AgLiF₂ (space group P4/mmm) by PBE -> formation energy -1.76 eV/atom
MoGeSi (space group Pmc2₁) by PBE -> density of states within about 0.4 eV of the Fermi level 0.124 states/eV per atom
C40 TaSi2 (space group P6422), -3% uniaxial strain along [1-100] by r²SCAN -> lattice constant a 4.682 Å, lattice constant c 6.586 Å, density 9.287 g/cm³, mean distance to the nearest neighbour 2.565 Å, shortest distance from Ta to its first shell of neighbours 2.596 Å, longest distance from Ta to its first shell of neighbours 2.818 Å; vs observed: unstrained TaSi2 (C40, P6222): density = 9.1 g/cm³; unstrained TaSi2 (hexagonal, P6222): a = 4.784, c = 6.57 Å
Mn₂Ba₂As₂O (space group P6₃/mmc) by PBE (remark: not the ground state; doubtful: it includes the strain energy of another functional's geometry) -> formation energy -1.01 eV/atom
NbOSe (space group Cmmm) by SevenNet-0 (machine-learned potential) -> bulk modulus 128 GPa
SnGeSTe (space group R3m), -3.6% biaxial strain in the (0001) plane by B3LYP (remark: doubtful: the run may have ended in a false, metastable or unconverged electronic or spin state) -> theoretical band gap 0.00 eV
Pb3SnSe4 (space group P4/mmm), +0.8% uniaxial strain along [110] by HSE06 -> theoretical band gap 0.39 eV
SrInN (space group P4₂/mmc) by PET-MAD-S 1.6 (machine-learned potential) -> bulk modulus 61 GPa
CuRu₇ (space group P4/mmm) by PET-OMat-S (machine-learned potential) -> formation energy 0.50 eV/atom
K2TaNbO6 (space group R3m), +2.25% biaxial strain in the (0001) plane by PBE0@PBE -> theoretical smallest direct gap 4.980 eV
Re₂AuLiO₈ (space group I4̄) by PBEsol -> mean electron effective mass 0.72 m_e
ZnHgSSe (space group Pmm2), +3% biaxial strain in the (001) plane by r²SCAN -> lattice constant a 4.162 Å, lattice constant b 4.214 Å, lattice constant c 5.629 Å, density 6.341 g/cm³, mean distance to the nearest neighbour 2.460 Å, shortest distance from Zn to its first shell of neighbours 2.391 Å